defect complex V_O + 2 H near the heterointerface of an amorphous HfO₂ film on amorphous SiO₂, 2.7 Å deep in a-HfO₂, measured from interface 1 by r²SCAN (remark: one site in one model; this method missed its lab check) → oxygen-hydrogen bond length, charge state +2 0.976 Å, harmonic O-H stretch wavenumber, charge state +2 3548 1/cm, fundamental O-H stretch frequency (anharmonic), charge state +2 3330 1/cm, harmonic ν(O-D) at q = +2 2583 1/cm, anharmonic O–D stretching-mode wavenumber (q = +2) 2467 1/cm